compound; space group; functional; bulk modulus K [GPa]
LiPbI3; R-3; r²SCAN+rVV10; 20
Pb2Bi2Se5; P-3m1; r²SCAN+rVV10; 40
M-NbYO4; -; r²SCAN; 150
TiGeO4; P-421m; r²SCAN+rVV10; 249
Ba2SiS4; No. 62; r²SCAN+rVV10; 42
W5Si3-type Cr5Si3; -; r²SCAN; 140
BaPdIn; Pbcm; r²SCAN; 43
Ti5Se4; No. 87; r²SCAN; 60
GaInHgO4; No. 74; r²SCAN; 152
Ti5Mn3Li4O16; No. 6; r²SCAN+U; 123
Y3SbTe2; No. 139; r²SCAN+rVV10; 67
ScHfSn; P4/nmm; LDA; 95
DyTlTe4; No. 125; r²SCAN+rVV10; 37
CaAs2O6; No. 162; r²SCAN; 133
Bi4Dy5Te; No. 87; r²SCAN; 62
Ni2CaLiGe2; No. 164; r²SCAN; 80
Mo4Ta; No. 139; r²SCAN; 261
Ta2ScC3; No. 71; r²SCAN; 282
Ta2HfSe6; No. 12; r²SCAN+rVV10; 41
Sn4Fe; No. 67; r²SCAN; 59
SnSc2Te4; No. 12; r²SCAN+rVV10; 39
YHfN2; R-3m; LDA; 240
GaY6Se2S3; No. 12; r²SCAN+rVV10; 85
Zn2Pt3Mg3; No. 71; r²SCAN; 127